DFT (PBEsol) run on Li₂BiSbTe₄ [No. 10], Fᵢ⁰, 32-atom cell finished: theoretical widest gap near the Fermi level = 0.820 eV, theoretical gap between filled and empty levels = 0.000 eV
DFT (PBEsol) run on Pt₂Te₃ [No. 166], Ga_Pt (next to 6 Te), 6.25% Ga finished: density of states within about 0.4 eV of the Fermi level = 0.337 states/eV per atom
DFT-LDA run on CuCoGaO₄ [No. 74], Ni_Co, 1 in 4 (remark: not the ground state; doubtful: it includes the strain energy of another functional's geometry) finished: substitution energy = 0.56 eV
DFT-LDA run on Rh₂Co₅ [No. 166], Ir_Co (site 1 of 3), 20% Ir finished: density of states within about 0.4 eV of the Fermi level = 1.377 states/eV per atom, spin polarisation near the Fermi level = -18.43 %, net spin moment of the cell = 6.596 μB, largest spin moment on one atom = 1.650 μB
DFT (PBEsol) run on SnPb₄Se₅S [No. 12] (remark: doubtful: the cell and its end members may not have kept one structure) finished: energy of mixing from Sn5Se5S and Pb5Se5S in the C2/m structure = -4.508 meV/atom
r2SCAN+D3(BJ) run on TeI₄ [No. 2], Liᵢ⁰, 30-atom cell, I-rich (remark: doubtful: it includes the strain energy of another functional's geometry) finished: defect formation energy = -1.90 eV
DFT (PBEsol) run on La2SnO [P4/nmm], (001) surface, 9.2 Å film finished: surface energy = 0.49 J/m²
DFT-LDA run on RhCo₂Ni₃Al₆ [No. 38], Fe_Co (site 2 of 2), 1 in 4 finished: density of states within about 0.4 eV of the Fermi level = 0.482 states/eV per atom
HSEsol run on Nb4AuSiC2 [P-6m2], (11-20) surface, 7.9 Å film finished: theoretical band gap = 0.00 eV
hybrid DFT (HSE06) run on fluorite-type PtSn₂ [No. 225], Co_Pt, 1 in 8 (remark: doubtful) finished: density of states within about 0.4 eV of the Fermi level = 0.250 states/eV per atom
TM run on Sc₂BiSbTe₆ [No. 6], 2D slab, 2 layers (remark: doubtful) finished: electron affinity = 3.43 eV
DFT (r2SCAN) run on LaRuPdSi₂ [No. 119], Y_La, 1 in 9 finished: density of states within about 0.4 eV of the Fermi level = 0.509 states/eV per atom